Q: What does r2SCAN give for the (001) surface of PtSn4 in Ccce (ending in 2 Sn over Pt)?
A: The Δz of surface Sn (positive away from the slab center) is -0.05 Å.

Q: What does r2SCAN with HSE06 band edges give for a substitutional nitrogen impurity at the oxygen site in ilmenite-type zinc metastannate (at the allowed chemical potentials that minimize its formation energy)?
A: The formation energy with the Fermi level at midgap is 2.87 eV.